r²SCAN+rVV10 gives Be2Ta3 in P4/mbm, #127 a net magnetization of 0.00 Bohr magnetons per atom.